{"compound": "(010) BaAgBiSe3 surface", "space_group": "P21/m", "system": "d_slab = 6.4 Å", "method": "HSE06 hybrid DFT", "valence band maximum below the vacuum level [eV]": 5.00}
{"compound": "BaSrSi3", "space_group": "Amm2", "method": "DFT-LDA", "remark": "doubtful: it includes the strain energy of another functional's geometry", "mixing energy relative to Sr2Si3 and Ba2Si3 in the Cmcm structure [meV atom⁻¹]": 11.13}
{"compound": "Y2AuZn3Ga4", "space_group": "C222", "system": "Ge_Ga (site 1 of 3), 1 out of 12", "method": "r2SCAN meta-GGA", "lattice parameter a [Å]": 5.880, "cell length b [Å]": 5.883, "cell length c [Å]": 10.61, "average bond length at the dopant site (4 nearest neighbors) [Å]": 2.546, "lattice volume change on a per-atom basis [%]": 0.265}
{"compound": "Mg2ZnO3", "space_group": "P-3m1", "system": "H_i⁰, periodic cell with 24 atoms", "method": "DFT-LDA", "remark": "doubtful", "net μ_spin per cell [μ_B]": 0.125, "maximum local spin moment [μ_B]": 0.017}